Calculated properties

Within r²SCAN, InScY in P6₃/mmc is found to have an Y 4d electron count per atom (filled states) of 2.1, a centroid of the occupied Y 4d PDOS (E_F = 0) of -1.44 eV, a Sc 3d electron count per atom (filled states) of 1.7, a centroid of the occupied Sc 3d PDOS (E_F = 0) of -1.19 eV, an In 5s electron count per atom (filled states) of 1.2 and a centroid of the occupied In 5s PDOS (E_F = 0) of -5.78 eV.
Al₃AgLa in I4̄m2 was studied in r²SCAN, where its Al 3p electron count per atom (filled states) equals 2.3 and its centroid of the occupied Al 3p PDOS (E_F = 0) equals -2.77 eV.
Ga₃Co₂Sc in P6/mmm was studied in r²SCAN, where its Ga 4p electron count per atom (filled states) equals 2.5 and its centroid of the occupied Ga 4p PDOS (E_F = 0) equals -4.02 eV.
Within r2SCAN+rVV10, TiNiTe₂ in Pmna is found to have a Ni 3d electron count per atom (filled states) of 8.9, a centroid of the occupied Ni 3d PDOS (E_F = 0) of -2.10 eV, a Ti 3d electron count per atom (filled states) of 2.9, a centroid of the occupied Ti 3d PDOS (E_F = 0) of -2.16 eV, a Te 5s electron count per atom (filled states) of 1.8 and a centroid of the occupied Te 5s PDOS (E_F = 0) of -11.67 eV.
EuK₂P₂S₇ in C2 was studied in r2SCAN+rVV10, where its S 3p electron count per atom (filled states) equals 4.6 and its centroid of the occupied S 3p PDOS (E_F = 0) equals -2.17 eV.
Cu₂KCs₃P₂ in Pm was studied in r2SCAN+rVV10, where its Cs 5p electron count per atom (filled states) equals 5.9, its occupied Cs 5p band center relative to the valence band maximum equals -10.04 eV, its K 3p electron count per atom (filled states) equals 6.0, its occupied K 3p band center relative to the valence band maximum equals -15.47 eV, its Cu 3d electron count per atom (filled states) equals 9.8 and its occupied Cu 3d band center relative to the valence band maximum equals -2.28 eV.
Rb3La2PaSe6 in C2/m was studied in r2SCAN+rVV10, where its Pa 5f electron count per atom (filled states) equals 1.9, its centroid of the occupied Pa 5f PDOS (E_F = 0) equals -1.11 eV, its Se 4p electron count per atom (filled states) equals 4.8 and its centroid of the occupied Se 4p PDOS (E_F = 0) equals -3.79 eV.
Rh₂HfMg in Fm3̄m was studied in r²SCAN, where its Hf 5d electron count per atom (filled states) equals 3.0, its centroid of the occupied Hf 5d PDOS (E_F = 0) equals -3.23 eV, its Rh 4d electron count per atom (filled states) equals 8.5 and its centroid of the occupied Rh 4d PDOS (E_F = 0) equals -3.09 eV.